DFT results

r2SCAN run on LiTi3Ga4 [P-4m2] finished: largest atomic moment = 0.77 μB, magnetisation = 0.25 T, size of the spin polarisation at Fermi level = 38 %, lead of parallel spins over the best other order = 26 meV per magnetic atom
r²SCAN+U run on Ca2Co2O5 [Ima2] finished: density = 4.32 g/cm³, energy above competing phases = 71 meV/atom
r2SCAN run on N1 Ni3 Sr6 [P-3m1] finished: largest atomic moment = 0.46 μB, magnetisation = 0.00 T, size of the spin polarisation at Fermi level = 0.0 %, lead of parallel spins over the best other order = -5 meV per magnetic atom
PBE run on Al1 Nd1 Si1 [I4₁md] finished: density = 5.08 g/cm³, energy above competing phases = -77 meV/atom, states at Fermi level = 0.07 per eV per atom
HSE06 run on Cs1 Cu1 Na2 O2 [I4/mmm] finished: calculated band gap = 3.55 eV
r2SCAN run on VMo4GeB2 [I4/mcm] finished: shear modulus = 151 GPa, Young's modulus = 381 GPa
r²SCAN+U run on O4 Sb1 V1 [Cmmm] finished: magnetic moment = 0.00 μB per atom
PBE run on B4 Os4 Sc1 [F-43m], spin-unpolarized finished: density = 12.99 g/cm³, cohesive energy = 6.96 eV/atom, states at Fermi level = 0.56 per eV per atom
r²SCAN+U+rVV10 run on I2 Mn1 [I-42d] finished: magnetic moment = 0.00 μB per atom
r²SCAN+rVV10 run on Nb3SbTe3 [P63/m] finished: formation energy = -0.50 eV per atom
PBEsol+U+V run on Fe1 Mo1 O5 P1 [C2/c], element: Fe finished: mean U by linear response = 7.16 eV, mean V to the ligands by linear response = 0.94 eV, d share of the valence-band top by PBEsol+U+V = 50 %
r2SCAN run on K2 Na2 O3 [P-6m2] finished: density = 2.55 g/cm³, energy above competing phases = 73 meV/atom, cohesive energy = 2.95 eV/atom
HSE06 run on Fe1 H5 Mg2 [I4/mmm] finished: calculated band gap = 2.30 eV
r²SCAN+rVV10 run on C1 La3 Mg1 [Pm-3m] finished: magnetic moment = 0.00 μB per atom
r2SCAN run on Co1 Fe2 Ru1 Sb8 [P2/m] (remark: the magnetic order is undecided) finished: magnetic moment = 0.00 μB per atom
r2SCAN run on Fe2 Pd1 Pt1 [P4/mmm] finished: formation energy = -0.24 eV per atom